formula & case & functional & remark & log10 of the zero-point-corrected forward rate per second (at 125 °C) & log10 of the zero-point-corrected forward rate per second (at 400 °C) \\
\hline
silicon dangling bond with three carbon back bonds near the interface between SiO$_{2}$ and the polar surfaces of 4H-SiC & 0.8 Å into the 4H-SiC from interface 1, the Si face, (0001), of 4H-SiC against SiO2, total charge 0, reaction: Si-H → bare Si + H on a nearby anion & HSE06 + transition-state theory with a kT/h prefactor & one path at one site in one model; this method missed its lab check & -24.4 & -8.9 \\